Simulation summary

## ordered HgS₀.₇₅Se₀.₂₅ [P3m1]
r2SCAN results
remark: without LO-TO splitting
highest-frequency Γ mode without LO–TO splitting: 274 cm-1

## InRu₂Ta [Fm3̄m]
PET-OMAD-S (machine-learned potential) results
volume per atom: 16 Å^3/atom

## Sc2InAl2N5 [R-3m]
HSE06 results
computed minimum direct energy gap: 2.869 eV
hole effective mass (harmonic mean over directions): 0.611 m₀

## ordered In₀.₈Al₀.₂As [I4̄m2]
PET-OMAD-S (machine-learned potential) results
elastic stiffness coefficient c44: 34.74 GPa
Poisson's ratio (Voigt–Reuss–Hill average): 0.296
Vickers hardness (empirical model): 3.915 GPa
longitudinal wave velocity of the polycrystalline aggregate: 4.120 km/s
aggregate shear-wave velocity V_S: 2.217 km/s
θ_D from the mean sound velocity: 245.3 K